Simulation summary

Mg1 Po1 in P6$_{3}$mc, No. 186, (20$\bar{2}$1) face | r2SCAN+rVV10 (remark: perhaps lowered by a distortion) | surface energy: 0.46 J/m²
Mg1 Na1 P7 in P2$_{1}$3, No. 198 | r2SCAN+rVV10 | volume: 20.1 Å³ per atom